First-principles data

| Formula | Symmetry | Theory | Result |
|---|---|---|---|
| Cu$_2$Ba$_3$Rb$_2$Sb$_2$S$_{10}$ | C2/m | r2SCAN+rVV10 shifted to the HSE06 gap | refractive index at 589 nm (nearly perpendicular to the bc plane) 2.41; refractive index at 589 nm (at 5° from c) 2.58; refractive index at 589 nm (along b) 2.73 |
| Ga$_{12}$Co$_6$Ba | R$\bar{3}$m | DFT (r2SCAN) | electrons per atom (filled shells, Ba 5p) 5.9; band centre from the Fermi level (filled shells, Ba 5p) -13.63 eV; electrons per atom (filled shells, Co 3d) 8.0; band centre from the Fermi level (filled shells, Co 3d) -1.62 eV; electrons per atom (filled shells, Ga 4s) 1.1; band centre from the Fermi level (filled shells, Ga 4s) -6.38 eV |
| Eu$_3$Ba$_2$Si$_7$ | P$\bar{6}$2m | DFT (r2SCAN) | field gradient Vzz (Ba) -3.49 ×10²¹ V/m²; field gradient's asymmetry (Ba) 0.00; quadrupole coupling size (Ba) 19.9 MHz; highest NQR line (Ba) 9.97 MHz; field gradient Vzz (Eu) 3.20 ×10²¹ V/m²; field gradient's asymmetry (Eu) 0.20 |
| MnMoLa$_2$Si$_2$C | Cm | DFT (r2SCAN) | plasma frequency 1.36 eV; rms Fermi velocity 1.62 ×10⁵ m/s; resistivity times mean free path 45.4 ×10⁻¹⁶ Ω m²; lowest plasma frequency 1.21 eV; highest plasma frequency 1.47 eV; resistivity times mean free path along best axis 41.1 ×10⁻¹⁶ Ω m² |
| MgBa$_4$Ge$_2$N$_6$ | Fddd | DFT (r2SCAN) | bulk modulus 75 GPa |
| AgCu$_7$ | C2/m | DFT (r2SCAN) | elastic constant (C44) 82.5 GPa; elastic constant (C55) 44.6 GPa; elastic constant (C66) 75.2 GPa; elastic constant (C15) -22.8 GPa; elastic constant (C25) -2.0 GPa; elastic constant (C35) 22.6 GPa |
| Rh$_2$Zr$_2$Ge | C2/c | DFT (r2SCAN) | reflectance (450 nm) 50 %; reflectance (550 nm) 52 %; reflectance (633 nm) 57 %; reflectance (650 nm) 57 % |
| MoCsHP$_2$O$_9$ | P2$_1$/c | DFT (r2SCAN) | electron mass (along a) 1.8 m_e |
| LaCoPdAs2 | P4/nmm | DFT (r2SCAN) | mean Bader charge (La) 1.59 e; mean Bader charge (Co) -0.08 e; mean Bader charge (Pd) -0.34 e; mean Bader charge (As) -0.58 e |
| Sr2Rh2Zn15 | R-3m | DFT (r2SCAN) | reflectance (450 nm) 62 %; reflectance (550 nm) 64 %; reflectance (633 nm) 67 %; reflectance (650 nm) 67 % |
| PdNiSe$_2$ | P$\bar{1}$ | hybrid DFT (HSE06) | theoretical band gap 0.58 eV |
| PuGdO$_4$ | I4$_1$/amd | DFT (r2SCAN) | magnetisation 1.52 T |